Simulation summary

According to Boltzmann equation in PET-MAD, on a structure that the potential relaxed and DFT didn't, GaGe₂LiN₄ (I4̄2m) (temperature: 300) has a MLIP-BTE fraction of phonon thermal conductivity arising from intermode tunneling at 300 K of 0.42 %, a fractional four-phonon scattering rate Γ4/Γ_tot of heat-carrying phonons at 300 K from the Boltzmann transport equation (BTE) using an ML interatomic potential of 1.7 %, a phonon MFP at 50% of cumulative κL at 300 K from the Boltzmann transport equation with an MLIP of 198.2 nm, a MLIP lattice thermal conductivity in the a direction at 300 K from the phonon BTE of 74.52 W m-1 K-1, a lattice thermal conductivity κb at 300 K from BTE calculations with an ML potential of 74.52 W m-1 K-1 and a κL,c(300 K) from MLIP + phonon BTE of 69.48 W m-1 K-1. At the r2SCAN+rVV10 level, CsGe7P15 (R3m) shows a density of 3.71 g cm⁻³, a ΔE vs. competing phases of -6 meV per atom and an atomisation energy per atom of 3.69 eV/atom.